Computed values

According to r2SCAN+rVV10, the LuSb15Br48(021) surface (space group Cm) has a γ_surf of 0.19 J/m^2.
According to r2SCAN+rVV10, the orthorhombic perovskite potassium niobate(100) surface has a γ_surf of 1.12 J/m^2.